Calculated properties

compound	space group	method	result
Ca2LaH7	Imm2	r²SCANh	ΔE_f -0.68 eV atom⁻¹
hausmannite (manganomanganic oxide)	-	r²SCAN+U+rVV10	calculated direct gap E_g^dir 1.44 eV
HgHfF6	P-6	DFT-r2SCAN	ΔE_f -3.12 eV atom⁻¹
Hf2Zr3N	R-3m	DFT-r2SCAN	V/N 19.5 Å³/atom